First-principles data

At the PBEsol level, a Sc substitutional in hexagonal close-packed Ru (remark: this method missed its lab check) shows a change in formation energy at a hydrostatic volume change of -1.5% of 144 meV, a change in formation energy at a hydrostatic volume change of +1.5% of -148 meV, a change in formation energy at -2% biaxial strain in the (001) plane of 190 meV, a change in formation energy at +2% biaxial strain in the (001) plane of -208 meV, a change in formation energy at -1% strain under uniaxial stress along [100] of 33 meV and a change in formation energy at +1% strain under uniaxial stress along [100] of -38 meV. At the PBE0-D3(BJ)/SMD//B3LYP-D4 with no outer waters and a literature proton hydration energy level, the aqueous equilibrium [TiO(HPO4)(H2O)4] ⇌ [Ti(HPO4)(OH)3(H2O)2]⁻ + H⁺ (ligand, in any protonation state: phosphate) (remark: the same calculation in ωB97M-V/SMD missed its lab check; the method's mean absolute error on like measurements is 4.1 log units) shows a pKa at 25 °C of 0.7. According to r2SCAN, an ordered substitutional alloy with As occupying 1/16 of the Si sites in Si (Fd3̄m) (F4̄3m Si₁₅As cell, zero net charge, (111)[112̄] shear deformation with all other strains free to relax) has a distance between the Si-Si neighbours that the load stretches most (at 17.5% shear strain) of 2.374 Å, a distance between the Si-Si neighbours that the load stretches most (at 21% shear strain) of 2.383 Å, a distance between the Si-Si neighbours that the load stretches most (at 24.5% shear strain) of 2.392 Å, a distance between the Si-Si neighbours that the load stretches most (at 28% shear strain) of 2.400 Å, a distance between the Si-Si neighbours that the load stretches most (at 31.5% shear strain) of 2.408 Å and a distance between the Si-Si neighbours that the load stretches most (at 35% shear strain) of 2.417 Å. At the dielectric-dependent range-separated hybrid r²SCAN level, P_ad on free-standing ML 2H-WS₂ shows a most stable charge with Fermi level in mid gap of 0.00 e, a highest stable charge of 1 e and a lowest stable charge of -1 e. According to HSE06 + transition-state theory with r²SCAN prefactors, interstitial H in amorphous Ga-Zn oxide (Ga:Zn = 2:1) (mean over sites) (remark: a learned potential made the glass; not checked against measurements) has a log10 of the lowest-barrier hop's rate per second (charge -1, from H on metal to a hydroxyl, at 100 °C) of -7.2, a log10 of the lowest-barrier hop's rate per second (charge -1, from H on metal to a hydroxyl, at 250 °C) of -1.4 and a log10 of the lowest-barrier hop's rate per second (charge -1, from H on metal to a hydroxyl, at 400 °C) of 1.9. At the r²SCAN+rVV10 on rescaled rev-vdW-DF2 geometries level, a single substitutional Si impurity in the surface plane of Rh(100) (remark: the same calculation in rev-vdW-DF2 missed its lab check on pure metals) shows a substitution energy (Si taken from solid Si, Rh returned to solid Rh) of -1.91 eV and a segregation energy (from the like site 3.7 Å deep, negative if this site is favored) of -0.72 eV. According to DD-RSH-CAM, O at an interstitial site in rhombohedral InSe has a distance from the O atom to its nearest neighbour, In (charge 0) of 1.97 Å. At the r²SCAN+rVV10 level, polar orthorhombic (Pca21) ZrO2 with Al on 18.8% of the cation sites and compensating vacancies on 4.69% of the O sites (stress-free, one quasi-random Zr26Al6O61 cell) (remark: the polar phase is strongly distorted) shows a volume per cation site of 32.96 Å³ and a mean polar displacement of the anions from their fluorite sites of 0.178 Å. At the optB88-vdW//rev-vdW-DF2 level, the reaction CHCHCHCHCC* + O* → CHCCHCHCC* + OH* on the Mo(110) surface (remark: the same calculation in rev-vdW-DF2 missed its lab check; a lower path, on which other bonds change too, may exist) shows an activation barrier from the separately adsorbed reactants of 1.77 eV. At the ωB97M-V//ωB97X-D3(BJ) level, the gas-phase dissociative electron attachment e⁻ + BEt2 → BEt + C2H5⁻ (remark: not checked against measurements) shows a thermochemical threshold energy at 0 K of 3.25 eV. According to optB88-vdW//r²SCAN+rVV10, the reaction Ru(tmm)(CO)3 → Ru(tmm)(CO)2* + CO* (Ru(tmm)(CO)3 = tricarbonyl(trimethylenemethane)ruthenium) at a full inhibitor layer of ethanol (bound by EtOH → C2H5O* + ½ H2; 5.4 per nm²), less one molecule per cell, on clean (0001) facet of Co (in-plane cell area 1.47 nm²) (remark: not checked against measurements; from a constrained structure, not a true saddle; the reference layer relaxed to a lower form; the top may be a constrained point on the way into the layer) has a transition-state energy (relative to the separated reactants) of 0.64 eV and a shift of the transition-state energy by the inhibitor (inhibited less uninhibited surface, each at its best site) of 2.87 eV. At the ωB97M-V//ωB97X-D3(BJ) level, gaseous TaCl2Br (name: bromodichlorotantalum) (remark: the singlet is spin-contaminated, so the true gap may differ much; a ground state's spin is unsure) shows an electronic energy of the singlet relative to the triplet of -0.04 eV. At the r²SCAN + Boltzmann transport with a constant relaxation time level, YAgSb₂ (P4/nmm) (crystal structure from r2SCAN) (remark: this method missed its lab check on Hall coefficients for a constant mean free path; a component's sign depends on the scattering that is assumed; may not be converged; so anisotropic that a polycrystal's value can lie far from the mean) shows an ordinary weak-field Hall coefficient at 295 K (negative if electron-like) (field along a) of -19.6 ×10⁻¹⁰ m³/C, an ordinary weak-field Hall coefficient at 295 K (negative if electron-like) (field along c) of -1.00 ×10⁻¹⁰ m³/C and an ordinary weak-field Hall coefficient at 295 K (negative if electron-like) (averaged over directions) of -13.4 ×10⁻¹⁰ m³/C. According to r²SCAN+rVV10, the reaction O-H* + O-AlMe2* → (O)2AlMe* + CH4 (later ligand exchange; following O-H* + AlMe3 → O-AlMe2* + CH4; the grafted Al is bonded to one O and one OH of the surface) on amorphous SiO₂ with 4.1 OH groups per square nanometer (in-plane supercell area 1.45 nm²) (remark: one patch of a glass that a learned potential made) has a zero-point correction to the activation barrier of -0.08 eV and a zero-point correction to the reaction energy (to the separated products) of -0.05 eV. At the optB88-vdW//rev-vdW-DF2 level, the reaction 2 Ni(CH2CHCH2)2(g) + 6 Al(CH3)2Cl(g) → Ni2Al3(s) + 3 Al(CH3)Cl2(g) + 21/2 C2H2(g) + 13 H2(g) (remark: this method missed its lab check, putting depositions too far uphill) shows an electronic reaction energy of 23.84 eV, a reaction free energy with each gas at 1 bar (200 °C) of 10.05 eV, a reaction free energy with each gas at 1 bar (300 °C) of 7.78 eV and a reaction free energy with each gas at 1 bar (400 °C) of 5.47 eV. At the RPBE//r²SCAN+rVV10 level, the removal of one surface atom as AgCl(g) on initially clean Ag(100) after adsorption of 3.0 Cl atoms per nm² (1.33 nm² slab cell) (remark: not checked against measurements; an upper bound) shows a removal energy (at the easiest site found, with any ligands taken from the surface) of 1.80 eV. At the harmonic transition-state theory on rev-vdW-DF2 level, the decomposition of chemisorbed or physisorbed HfNCl₂ to surface-bound HfNCl and Cl on Hf/N-terminated HfN(100) (remark: this method missed its lab check on barriers; the program warned about an electronic state) shows a log10 of the forward rate constant in s⁻¹ (200 °C) of 2.1, a log10 of the forward rate constant in s⁻¹ (300 °C) of 4.0, a log10 of the forward rate constant in s⁻¹ (400 °C) of 5.4 and a log10 of the backward rate constant in s⁻¹ (300 °C, per site at unit coverages) of 7.4. According to RPBE//rev-vdW-DF2, the reaction Al(N(CH3)2)(Cp)* → Al(Cp)* + N(CH3)2* on Al-terminated γ-TiAl(110) has an activation barrier from the adsorbed reactant of 0.84 eV. According to LDA, wurtzite AlN with Ga on 16.7% of the cation sites (stress-free, one quasi-random Al40Ga8N48 cell, uniform polarization reversal through the layered hexagonal structure) (remark: not checked against measurements) has a switching barrier of 258.2 meV per formula unit and an energy of the reversed state relative to the start, with the dopants left in place of 0.0 meV per formula unit. At the r²SCAN on HSE06 geometries level, a vacancy–H defect pair (Vac(Si)–Hᵢ) in sinoite (Si₂N₂O) (charge -2, spin 1/2, about C1 symmetry, nucleus: N with 3 Si at 1.72 to 1.75 Å, 2.65 Å from the atom with the most spin) shows a quadrupole coupling eQVzz/h of ¹⁴N of -1.75 MHz and a net spin on the atom (in its Voronoi cell) of 0.087 electrons. According to optB88-vdW//rev-vdW-DF2, the reaction CH₃C(O)CHC(O)CH₂O* + O* → CH₃C(O)CHC(O)CHO* + OH* on the Cu(111) surface (remark: not checked against measurements) has a reaction energy (each species adsorbed separately) of -0.09 eV. At the HSE06 level, F on O's site next to N on O's site in monoclinic HfO2 (P21/c) (charge -1, spin 1/2, on the O site with 4 Hf at a mean 2.20 Å and the O site with 3 Hf at a mean 2.08 Å, about C1 symmetry, nucleus: N with 4 Hf at 2.11 to 2.19 Å, part of the defect, 4.56 Å from the atom with the most spin) shows a principal ¹⁴N hyperfine value (smallest in size) of 0.12 MHz, a principal ¹⁴N hyperfine value (middle in size) of 0.17 MHz, a principal ¹⁴N hyperfine value (largest in size) of 0.36 MHz and a core-polarization part of the isotropic ¹⁴N hyperfine coupling of -0.03 MHz. At the CCSD(T)//ωB97X-D3(BJ) level, the gas-phase dissociative ionization e⁻ + GaMe3(OH2) → GaMe2(OH2) + CH3⁺ + 2 e⁻ (remark: not checked against measurements) shows a thermochemical threshold energy at 0 K of 13.17 eV. According to transition-state theory on rev-vdW-DF2//r²SCAN+rVV10, (dimethylamino)trimethylsilane adsorbed on a-Si₃N₄ with 4.3 NH₂/nm² and 4.3 NH/nm² (1.16 nm² periodic slab, gas held at 10 Pa) (remark: not checked against measurements; one patch of a glass that a learned potential made; the slab has a lower form) has a log10 of the equilibrium fractional coverage by the intact molecule, ignoring reactions (250 °C) of -8.4. At the HSE06 level, w-AlN:(Si,C) with Si substituting 2.08% of cations and C substituting 2.08% of anions (relaxed lattice parameters and positions (zero stress), one Al₄₇SiCN₄₇ SQS, no configurational averaging) (remark: this method missed its lab check) shows a calculated band gap (counting any defect levels) of 5.11 eV. At the transition-state theory on rev-vdW-DF2//r²SCAN+rVV10 level, the reaction Si3H8(g) → Si2H5* + SiH3* (dissociative adsorption) at the two atoms of one dimer (bare Ge and bare Ge) on Si(001)-(2×1):H surface, apart from the reacting sites (in-plane supercell area 2.36 nm²) (remark: r2SCAN+rVV10 missed its lab check on barriers) shows a log10 of the rate constant of crossing the barrier in s⁻¹ (from the adsorbed state, 800 °C) of 9.3 and a log10 of the rate constant of crossing the barrier in s⁻¹ (from the adsorbed state, 1000 °C) of 9.7. At the r²SCAN with semicore states level, an O atom (bonded to 3 In and 1 Zn at 1.97 to 2.30 Å) in a-InGaZnO (In:Ga:Zn = 1:1:2) (defect-free, melt-quenched sample 2) (remark: such values missed their lab check; a learned potential made the glass) shows a quadrupole coupling C_Q of ¹⁷O of 2.87 MHz. According to r2SCAN, an O atom (neighbours Zn at 1.97 Å (which has 4 O), In at 2.08 Å (6 O), In at 2.08 Å (5 O); 2.38 Å from the defect) at interstitial H (charge 0; as H on metal; nearest metals Zn at 1.7 Å, Zn at 1.7 Å, In at 3.0 Å, Ga at 3.3 Å and Zn at 3.7 Å) in a-InGaZnO (In:Ga:Zn = 5:1:6) (remark: a learned potential made the glass; the structure isn't a minimum in HSE06; this form is never the stable one in HSE06) has an isotropic ¹⁷O hyperfine coupling of -40.1 MHz, a principal ¹⁷O hyperfine value (smallest in size) of -19.8 MHz, a principal ¹⁷O hyperfine value (middle in size) of -20.1 MHz and a principal ¹⁷O hyperfine value (largest in size) of -80.5 MHz. At the HSE06 on r²SCAN geometries (VASP) level, interstitial He at the antiphase boundary on (110) in GaP (F-43m) (after sliding sideways from the ideal structure, charge 0) (remark: not checked against measurements) shows a segregation energy (on the lowest site in the fault, negative if bound) of 0.029 eV and a segregation energy (on the lowest site near the fault, negative if bound) of -0.010 eV. At the r²SCAN+rVV10 level, an unsupported w-ZnO(112̄0) film (P6_3mc, 10 cation layers) (2 F in place of one O, substitution density 1 per 29 Å² on each surface) (remark: not checked against measurements; the k-mesh can miss a band edge) shows an ionisation energy (mean of both faces) of 6.62 eV, an electron affinity (mean of both faces) of 5.11 eV and a calculated band gap (counting any surface states) of 1.51 eV. At the LC-ωPBE-D3(BJ)/SMD//B3LYP-D4 with no outer waters and a literature proton hydration energy level, the dissociation C₂H₂O₄ ⇌ C₂HO₄⁻ + H⁺ in water (ligand, in any protonation state: oxalate) (remark: the same calculation in ωB97M-V/SMD missed its lab check; the method's mean absolute error on like measurements is 3.8 log units) shows a pKa at 25 °C of 0.3. According to HSE06 on r²SCAN+rVV10 geometries, GaN (wurtzite), Sr content 8.33% and Ti content 8.33% of cation sites (zero stress, one Ga₄₀Sr₄Ti₄N₄₈ SQS supercell, best unconstrained minimum-energy path found for switching 48 f.u.) (remark: not checked against measurements; may be too low) has a switching barrier of 81.3 meV per formula unit.